Calculated properties

Formula	Symmetry	Case	Theory	Remark	Result
a free-standing (001) film of 8 cation layers cut from polar orthorhombic (Pca21) ZrO2	-	polar axis c, with 2 × (O replaced by 2 F) on each face per 27 Å² cell, faces named by its polarization as cut	r2SCAN+rVV10	not checked against measurements; the film left that phase as it relaxed, and what it became depends on the search; rough, as the bare film leaves this phase	E(products) − E(reactants) per O replaced by 2 F when the clean slab reacts with HF and liberates H2O -2.700 eV
germanium (Ge)	Fd-3m	under uniaxial compression along [111], all other stress components relaxed	r2SCAN	-	(V − V_0)/V_0 at 0.8% strain in compression -0.6 %; (V − V_0)/V_0 at 2% strain in compression -1.4 %; (V − V_0)/V_0 at 4% strain in compression -2.6 %; (V − V_0)/V_0 at 6% strain in compression -3.9 %; (V − V_0)/V_0 at 8% strain in compression -5.0 %; (V − V_0)/V_0 at 10% strain in compression -5.9 %
clean Si(001)-2×1 with rebonded SB steps	-	reaction GeCl2(g) → GeCl2* (addition to dangling bonds; the Ge atom bridges the two sites) at the two atoms of the upper terrace's last dimer (bare Si and bare Si), 4.73 nm² cell	r2SCAN+rVV10	other bonds change too; the steps were kept buckled, though a level form with spins is lower in some methods	TS bond distance Ge-Si, shorter of the two bonds formed in the reaction 2.51 Å; TS bond distance Ge-Si, longer of the two bonds formed in the reaction 3.13 Å; lower bound on ν‡ (imaginary mode, absolute value) 56 cm⁻¹
β-Si3N4	P63/m	As on Si's site, net spin 1 μB at charge -4 and 0 μB at charge -5	HISS	it has rearranged away from the named sites; one charge is never the lowest (negative U); an unsure charge correction; this method missed its lab check	(4-/5-) defect level above the top of the valence band 6.02 eV; (4-/5-) defect level below the bottom of the conduction band 0.60 eV
amorphous In-Ga-Zn-O (In:Ga:Zn = 1:2:1)	-	Ga atom (neighbours O at 1.86, 1.94, 1.97 and 2.14 Å; H at 1.61 Å; nearest metal Ga at 2.94 Å; 1.61 Å from the defect) at an O vacancy holding one H (charge +1; as H on metal; the missing O was bonded to 3 Ga; nearest metals Ga at 1.9 Å, Ga at 2.3 Å, Ga at 2.3 Å, Zn at 2.5 Å and Ga at 3.4 Å)	HSE06 on r2SCAN geometries	such values missed their lab check; a learned potential made the glass; the sign means little, as η is near 1	⁷¹Ga quadrupolar coupling constant C_Q -15.1 MHz; quadrupolar asymmetry 0.99
amorphous HfO2 surface bearing 6.7 OH groups per nm²	-	reaction Hf(NEtMe)4 → HfC12H32N4(H)* (in which the surface's O-H bond parts, with what it took from the surface in brackets; Hf(NEtMe)4 = tetrakis(ethylmethylamido)hafnium) at a full inhibitor layer of butylphosphonic acid (bound by BuPO3H2 + OH* → PC4H10O3* + H2O; 3.3 per nm²), less one molecule per cell,, surface cell area 1.19 nm², p = 10 Pa	transition-state theory on rev-vdW-DF2//r2SCAN+rVV10	not checked against measurements; from a constrained structure, not a true saddle; one patch of a glass that a learned potential made; the product can fall back, so it assumes a further step that takes 1 s; with estimated vibrations	log10(r_net / s⁻¹) per site at 150 °C, competing reactions neglected -0.4; log10(r_net / s⁻¹) per site at 250 °C, competing reactions neglected -4.2; log10(r_net / s⁻¹) per site at 350 °C, competing reactions neglected -6.8
FE o-phase ZrO2 (Pca2_1) containing substitutional Al (12.5% of cations, filling adjacent bc cation planes in turn) and compensating O vacancies (3.12% of O sites)	-	fully relaxed Zr28Al4O62 supercell, single-domain, x_1 along the long axis and x_3 along P, with P referenced to fluorite	r2SCAN+rVV10	not checked against measurements; the polar phase is strongly distorted	C44 67 GPa; C55 49 GPa; C66 83 GPa
aqueous [Zn(NH3)(OH)(H2O)3]⁺	-	trigonal bipyramidal, singlet	B3LYP-D4/C-PCM with no outer waters	-	Zn–N(ammine) bond distance 2.049 Å; d(Zn–OH) 1.912 Å; shortest Zn–OH2 bond length 2.106 Å; max. zinc–water bond length r(Zn–O_w) 2.249 Å
NH2* → NH* + H* on Cu(111)	-	-	harmonic transition-state theory on optB88-vdW//rev-vdW-DF2	the same calculation in rev-vdW-DF2 missed its lab check on barriers	decadic logarithm of the forward rate coefficient in s⁻¹ at 200 °C -1.1; decadic logarithm of the forward rate coefficient in s⁻¹ at 300 °C 1.4; decadic logarithm of the forward rate coefficient in s⁻¹ at 400 °C 3.1; log10 k_b (s⁻¹ per site, unit coverages) at 300 °C 4.5
self-trapped holes (a peroxide at charge +2) in amorphous InGaZnO4 of low density (4.75 g/cm³)	-	on atoms within a few Å of an O site at the top of the valence band, originally bonded to Zn at 1.91 Å, Zn at 1.98 Å, In at 2.06 Å	HSE06 (relaxed in HSE06)	a learned potential made the glass; not checked against measurements, and a related check on crystals missed; one site in one model	(2+/0) defect level below the bottom of the conduction band 2.00 eV; (2+/+) defect level below the bottom of the conduction band 2.09 eV; (+/0) defect level below the bottom of the conduction band 1.90 eV; (2+/0) defect level above the top of the valence band 0.77 eV; (2+/+) defect level above the top of the valence band 0.67 eV; (+/0) defect level above the top of the valence band 0.86 eV
gas-phase dissociation Si(NMe2)2(NEtMe) → Si(NMe2)2 + NEtMe	-	-	B2GP-PLYP-D3(BJ)//ωB97X-D3(BJ)	not checked against measurements	bond cleavage energy at 0 K 2.00 eV
gas-phase electron-impact dissociative ionization HfClBr3 + e⁻ → Br⁺ + HfClBr2 + 2e⁻	-	-	r2SCAN-D4//ωB97X-D3(BJ)	not checked against measurements	thermochemical threshold E_th(0 K) 16.38 eV